the study of doping limits (r2SCAN, against HSE06's band edges) run on Zn3CdSe4 (I-42m, tetragonal) finished: p-type Fermi level limit above E_v = -0.36 eV, n-type doping limit below the conduction band minimum = -0.34 eV
DFT-r2SCAN run on InMgLi2 (Fm-3m, cubic) finished: theoretical bandgap = 0.0 eV
DFT-r2SCAN run on Ga3Ca7N2 (Cmmm, orthorhombic) finished: modulus of rigidity = 35 GPa, elastic modulus (E) = 86 GPa
DFT-r2SCAN run on Ni4CaSb2 (I4/mcm, tetragonal) finished: E_form = -0.4 eV/atom
DFT-r2SCAN run on PtZnGa (P42/mmc) finished: net magnetization = 0.0 μB/atom
r2SCAN, against HSE06's band edges run on ScBi3O6 (R-3, rhombohedral), interstitial K (K_i) finished: donor depth below E_c = 0.93 eV, depth of the defect's deepest level from the nearer band edge = 0.93 eV, acceptor ionization energy = 2.54 eV
DFT-r2SCAN run on Al6Ge5 (R-3c) finished: modulus of rigidity = 50 GPa, elastic modulus (E) = 123 GPa
DFT-r2SCAN run on Hf5Ir3 (P63/mcm) finished: E_surf for the lowest-energy termination of the most easily formed face = 1.79 J/m2
DFT-r2SCAN run on AuMg (Pm-3m, cubic), no spin finished: density = 10.26 g cm⁻³, cohesive energy E_c = 3.15 eV/atom, density of states at the Fermi level = 0.271 per eV per atom
r2SCAN+rVV10 run on Sn2Te5 (C2/m, monoclinic) finished: exfoliation energy = 24.3 meV/Å^2, E_exf (no vdW term) = 10.67 meV/Å^2
DFT-r2SCAN run on NaCd3O4 (Cmmm) finished: E_form = -1.2 eV/atom
HSEsol run on Hg27S26Cl (F-43m) finished: theoretical bandgap = 0.0 eV
r2SCAN, against HSE06's band edges run on bixbyite indium sesquioxide (Ia-3, cubic), Fe substituting for In (Fe_In) finished: donor depth below E_c = 1.29 eV, depth of the defect's deepest level from the nearer band edge = 1.29 eV, defect luminescence band maximum = 0.62 eV, defect capture barrier E_b (classical) = 0.14 eV
HSEsol run on Cs10As2S8BrCl3 (Cm, monoclinic) finished: E_form = -1.3 eV/atom
DFT-HSE06 run on Dy6IrO12 (R-3) (remark: 4f levels left out) finished: theoretical bandgap = 2.0 eV
DFT-r2SCAN run on VFe (Pm-3m), no spin finished: density = 7.73 g cm⁻³, cohesive energy E_c = 4.52 eV/atom, density of states at the Fermi level = 2.486 per eV per atom